Q: What does r2SCAN+rVV10 give for the etch step (*Ge)3GeCl + H2O(g) → (*Ge)2GeCl(OH) + *GeH (H2O breaking the Ge-Ge back bond) on Ge(111), with one Cl on each top Ge atom (1.25 nm² cell)?
A: The difference in outward supercell dipole between the transition state and the starting surface (TS minus surface) is 0.09 e Å, the Hirshfeld charge on the reacting O atom at the transition state is -0.21 e, the Hirshfeld charge on the reacting H atom at the transition state is -0.01 e and the change in outward dipole moment per cell from the initial surface to the adsorbed products is 0.11 e Å.

Q: What does ωB97M-V//ωB97X-D3(BJ) give for gas-phase negative ion formation via e⁻ + RuOCl4 → RuCl4 + O⁻ (remark: not checked against measurements; unsure, as CCSD(T) disagrees; a ground state's spin is unsure)?
A: The 0 K thermochemical threshold energy is 1.42 eV.

Q: What does r2SCAN+rVV10 give for a neutral Ga atom on Si's site in clean adatom-covered Si(111)-(2×2) surface (lateral cell area of 1.54 nm²) (remark: the reference has a trapped carrier, so it depends on that one's depth)?
A: The mean length of the Ga atom's bonds to the host (in an adatom's place) is 2.55 Å, the mean length of the Ga atom's bonds to the host (in the top atomic layer (a site that bears an adatom)) is 2.48 Å, the mean length of the Ga atom's bonds to the host (in the top atomic layer (a threefold site)) is 2.34 Å, the mean Ga–host bond length d_avg at a site in the second atomic layer is 2.41 Å, the bond length averaged over all bonds from a third-atomic-layer Ga atom to the host lattice is 2.36 Å and the mean Ga-host bond distance (Ga in the 6th atomic layer) is 2.38 Å.

Q: What does PBEsol ΔSCF on r2SCAN geometries give for an O atom (bonded to 1 Al at 1.76 Å and 2 Hf at 2.03 to 2.08 Å; bonded to the added Al; 4.0 Å into the amorphous HfO2 from the electrode's outer plane) at Al on Hf's site (3.1 Å into the amorphous HfO2 from the electrode's outer plane) in a stack of amorphous HfO2 film with TiN(001) top and bottom electrodes and 5.2 × 10¹⁴ cm⁻² of extra oxygen (remark: atoms' shifts narrowly missed their lab check; one small model of the interface; the stack has a lower, rebuilt form; includes a wider rearrangement of the stack; the shift's zero is unsure by a few tenths of an eV)?
A: The shift in the oxygen 1s core-electron binding energy from its mean between 3 and 5.5 Å from the metal in defect-free amorphous HfO2 is -0.36 eV, the frozen-orbital (initial-state) contribution to the O 1s BE shift relative to the mean line of defect-free amorphous HfO2 at 3–5.5 Å from the metal is -0.70 eV and the final-state contribution to the O 1s core-level shift relative to the average line 3 to 5.5 Å from the metal in defect-free amorphous HfO2 is 0.34 eV.

Q: What does HISS give for substitutional N on the O site in amorphous In-Ga-O (In:Ga = 1:5) (O site originally coordinated by two Ga (1.85, 1.86 Å) and one In (2.18 Å), Fermi level at the CBM, referenced to ½N2 and ½O2) (remark: a learned potential made the glass; not checked against measurements, and a related check on crystals missed; a single hole may be bound too weakly; one site in one model)?
A: The energy of formation for charge state 0 is 4.56 eV.

Q: What does harmonic transition-state theory on r2SCAN+rVV10//rev-vdW-DF2 give for decomposition of surface-bound RuO(OH) to RuO2* and H* on Ru/Si-terminated CsCl-type RuSi (110) (remark: the same calculation in rev-vdW-DF2 missed its lab check on barriers; the surface itself rearranges)?
A: The log10(k_rev/s⁻¹) at 300 °C, per site at unit coverages is 1.3.

Q: What does LC-ωPBE-D3(BJ)/SMD//B3LYP-D4 give for aqueous silicon–silicon bond oxidation in the SiH(SiH3)F–SiH3 cluster model of Si with peracetic acid as the oxidizer (stepwise oxidation mechanism, 3 additional explicit waters, etchant concentration 1 mol/L) (remark: this method missed its lab check)?
A: The Gibbs energy change ΔG for forming the prereaction complex from the separated reactants at 25 °C is 20.9 kJ mol⁻¹, the Gibbs activation energy ΔG‡ of TS1 measured from the separate reactants (2 H transfers with formation of the Si-O bond, 25 °C) is 38.7 kJ mol⁻¹, the free energy ΔG of the reaction intermediate referenced to infinitely separated reactants (adduct, 25 °C) is 38.1 kJ mol⁻¹, the TS2 free energy at 25 °C referenced to infinitely separated reactants (Si-O bond making, Si-Si and O-O bond breaking, 2 H transfers) is 93.8 kJ mol⁻¹ and the Gibbs free energy of the product complex relative to the separated reactants at 25 °C is -501.8 kJ mol⁻¹.

Q: What does r2SCAN with a full core hole give for an O atom (neighbours Zn at 1.93 Å (which has 4 O), Zn at 1.96 Å (4 O), Zn at 2.03 Å (5 O), In at 2.21 Å (5 O)) in amorphous In-Ga-Zn-O (In:Ga:Zn = 1:3:6) (quenched, defect-free, sample ID 3, 1 eV broadening applied, energy calibrant: measured ZnO peak) (remark: such values missed their lab check; a learned potential made the glass)?
A: The photon energy at which the O K-edge absorption cross section first reaches 0.25 Mb is 532.11 eV, the absorption-weighted mean photon energy ⟨E⟩ at the O K edge from 528 to 548 eV is 538.71 eV, the photon energy of the 1st of 3 absorption maxima at the oxygen K edge is 534.0 eV, the E_peak (O K-edge XAS, 2nd of 3 peaks) is 538.9 eV and the energy position of peak 3 of 3 in the O K-edge absorption spectrum is 542.7 eV.

Task: estimate the ωB97M-V//ωB97X-D3(BJ) result for the gas-phase dissociative electron attachment e⁻ + RuBr(CO)3 → RuBr(CO)2⁻ + CO (remark: not checked against measurements; unsure, as CCSD(T) disagrees).
Answer: 0 K thermochemical threshold energy -1.34 eV

Q: What does optB88-vdW//rev-vdW-DF2 give for an adlayer of atomic F on W(110) (1.14 nm² cell)?
A: The E_f per adsorbate at 16.7 nm⁻² (average, referenced to F2(g)) is -3.78 eV, the E_f per adsorbate at 17.6 nm⁻² (average, referenced to F2(g)) is -3.74 eV and the E_f per adsorbate at 19.3 nm⁻² (average, referenced to F2(g)) is -3.50 eV.

Q: What does PBEsol give for the (013) twin grain boundary in monoclinic HfO2 (remark: from thin grains and few k-points, so it can be tenths of an eV off; a lower structure may exist; may depend on the cell's size)?
A: The computed band-gap energy is 3.81 eV.

Task: estimate the rev-vdW-DF2 result for NH2 adlayer on the Al/Ir-terminated IrAl(110) surface (lateral cell area: 1.02 nm²) (remark: not checked against measurements; lies above a mixture of thinner and denser layers in rev-vdW-DF2).
Answer: integral formation energy per adsorbate at 9.8 nm⁻², NH3(g)/H2(g) references -0.22 eV

Task: estimate the r2SCAN result for an O atom (neighbours Ga at 1.96 Å (which has 4 O), Ga at 2.00 Å (4 O), Ga at 2.02 Å (5 O), In at 2.17 Å (5 O); 2.41 Å from the defect) at an O vacancy (charge +2; the missing O was bonded to 1 In, 2 Ga and 1 Zn; nearest metals In at 2.3 Å, Zn at 2.3 Å, Ga at 2.4 Å, Ga at 2.7 Å and Ga at 2.9 Å) in a-InGaZnO4 (remark: not checked against measurements; a learned potential made the glass; includes a lasting rearrangement of the glass; without the cell's charged background, about 0.2 eV higher per unit of positive charge; with the core hole its sign may differ).
Answer: initial-state O 1s core-level binding energy shift relative to the O average in the defect-free film 1.10 eV and initial-state ΔBE(O 1s) vs. the same atom without the defect 0.76 eV

Q: What does scalar-relativistic r2SCAN give for an isolated pair of neutral Na and K atoms (lowest electronic state found, positive if the K end is positive)?
A: The dipole moment function μ(R) at R = 2.6 Å is 2.62 D and the dipole moment function μ(R) at R = 2.8 Å is 2.72 D.

Task: estimate the PBE0-D3(BJ)//ωB97X-D3(BJ) result for gaseous SiHCl3 (name: trichlorosilane (TCS)) (remark: not checked against measurements).
Answer: anion vertical detachment energy 2.73 eV

Task: estimate the scalar-relativistic r2SCAN result for an isolated pair of neutral Be and Ni atoms (lowest electronic state found).
Answer: gap from the lowest to the next electron configuration found with the atoms 0.1 Å apart 0.65 eV, gap from the lowest to the next electron configuration found with the atoms 0.125 Å apart 0.64 eV, gap from the lowest to the next electron configuration found with the atoms 0.15 Å apart 0.55 eV, gap from the lowest to the next electron configuration found with the atoms 0.2 Å apart 0.27 eV, gap from the lowest to the next electron configuration found with the atoms 0.25 Å apart 0.08 eV and gap from the lowest to the next electron configuration found with the atoms 0.3 Å apart 0.02 eV

Q: What does r2SCAN+rVV10 give for a surface Zr atom (bonded to 6 O and 2 H, and to B of the adsorbate; 1.3 Å below the adsorbate-free surface's top heavy atom) beside reacted B2H6 (rearranged) on clean monoclinic ZrO2(-111) surface (adsorption density 0.75 nm⁻²) (remark: other products may be lower)?
A: The shortest Zr-O bond distance is 2.09 Å, the largest bonded Zr–O distance is 2.24 Å, the bonded Zr–H distance is 2.27 Å and the r(Zr_surf–B_ads) is 2.71 Å.

Q: What does optB88-vdW//r2SCAN+rVV10 give for (1-ethyl-1,4-cyclohexadiene)(ethylbenzene)ruthenium adsorbed on a full inhibitor layer of trimethoxy(propyl)silane (bound by Si(nPr)(OMe)3 + H* → SiC5H13O2* + CH4O; 2.8 per nm²) on amorphous SiO2 surface bearing 4.1 OH groups per nm² (slab cell with a surface area of 1.45 nm²) (remark: not checked against measurements; crowded by its periodic images; one patch of a glass that a learned potential made; the slab has a lower form)?
A: The adsorption energy of the intact molecule, negative when bound is -0.91 eV.

Q: What does LAK give for an N vacancy in a stack of amorphous ZrO2 sandwiched between TiN(001) electrodes (6-fold Ti-coordinated site in the electrode, 4.2 Å from interface 1, 8.6×10¹³ cm⁻²) (remark: one site in one model; the oxide holds a little charge at the Fermi level; only its sign was checked against measurements)?
A: The electron Schottky barrier shift (positive if the effective work function rises) is -0.03 eV.

Task: estimate the r2SCAN+rVV10//rev-vdW-DF2 result for SiCl2F adsorbed on tetragonal MoSi2(110) with mixed Mo/Si termination (remark: the same calculation in rev-vdW-DF2 missed its lab check).
Answer: E_f (vs. HF(g), SiH4(g), HCl(g), H2(g)) -4.36 eV

Q: What does one-shot HSE06 on r2SCAN+rVV10 orbitals and geometries give for a β-Ga2O3(100) slab in vacuum (6 cation layers, bulk space group C2/m) (Miller indices referred to a 12.2 × 3.0 × 5.8 Å cell, 2×1 surface cell, 2 H2O adsorbed per 35 Å² cell on each surface) (remark: not checked against measurements; sensitive to the arrangement of H)?
A: The change in ionization potential relative to the bare film (from the bulk VBM, averaged over both surfaces) is -1.11 eV.

Task: estimate the rev-vdW-DF2 result for the reaction Al(N(CH3)2)3* + RhF6* → Al(N(CH3)2)3F* + RhF5* on Al/Rh-terminated RhAl(110) (remark: this method missed its lab check; the path may rise further; a lower minimum lies just before the saddle; only an estimate, as no saddle converged; further bonds break past the saddle; the top lies below the separated reactants or products).
Answer: E_act vs. separately adsorbed reactants -1.31 eV

Q: What does r2SCAN-D4/SMD//B3LYP-D4 give for the aqueous oxidation of the Si-Si bond of Si(OSiH3)3-SiH3 (a cluster model of silicon under its native oxide) by peracetic acid (3 further explicit waters, etchant at 1 mol/L, multistep oxidation) (remark: this method missed its lab check)?
A: The largest free energy barrier at 25 °C measured from the reactants or any preceding minimum is 65.4 kJ mol⁻¹ and the log10 of the Eyring rate constant per bond (s⁻¹) at 25 °C and 1 M etchant is 1.3.

Q: What does r2SCAN-D4/SMD//B3LYP-D4 give for OH⁻-induced Si–H bond rupture in SiH(SiH3)2-H (a molecular model of silicon) in aqueous media (no further explicit waters, etchant at 1 mol/L, associative path) (remark: this method missed its lab check; with so few waters the separated reactants lie too high, so the etchant seems too reactive)?
A: The Gibbs energy change ΔG for forming the prereaction complex from the separated reactants at 25 °C is 16.6 kJ mol⁻¹, the first transition-state free energy referenced to the reactants at infinite separation (silicon–oxygen bond formation, 25 °C) is 24.7 kJ mol⁻¹, the free energy ΔG of the reaction intermediate referenced to infinitely separated reactants (adduct, 25 °C) is -21.7 kJ mol⁻¹, the free energy of the second transition state (Si–H bond breaking and hydrogen transfer) with respect to the isolated reactants at 25 °C is 16.1 kJ mol⁻¹ and the Gibbs free energy of the product complex relative to the separated reactants at 25 °C is -85.4 kJ mol⁻¹.